Computed values

r2SCAN on r2SCAN+rVV10 geometries predicts that a surface Mo atom (bonded to H and 10 Mo, and to 2 C of the adsorbate; level with the adsorbate-free surface's top heavy atom) beside the adsorbed product of the step Cu(acac)2 → Cu(acac)* + acac* on bare (110)-oriented molybdenum surface (coverage 0.89 per nm²) (remark: the product may have lower forms) has a Bader charge on Mo in the ground state of 0.15 e and a q_Bader(Mo) with the core hole (hole charge included) of -0.30 e.